First-principles data

Ag3RuNb2 (space group P6_3/mmc) by PET-OMat-S (machine-learned potential) => formation energy per atom 0.50 eV/atom
BaNiPb2 (space group Cmcm) by vdW-DF3-opt1 => DOS near EF (about ±0.2 eV) 0.707 states/eV per atom
Ga4Rh2Zr3 (space group P-6), 16 GPa by r²SCAN => average volume per atom 15.7 A^3/atom
Sc2Pr2CaO7 (space group I4/mmm) by MACE-MPA-0 (machine-learned potential) => lowest zone-centre optic mode frequency (negative when imaginary) -152.6 cm^-1